alpha-cristobalite SiO<sub>2</sub> (101) surface carrying 4.9 × 10¹⁴ single silanols/cm², band of the C-O stretch of CO bonded to Ru (the lower in wavenumber of 2 such; one mode per cell) at the reacting site after the step O-Ru(C5H5)(CO)2* + H2O → O-Ru(OH)(CO)2* + CpH (earlier: RuCpEt(CO)2 binds at O-H and loses Et as C2H6), 1.6 nm² cell / rev-vdW-DF2 (remark: not checked against measurements; the product may have lower forms) / infrared band strength per cell for out-of-plane polarisation 92 km/mol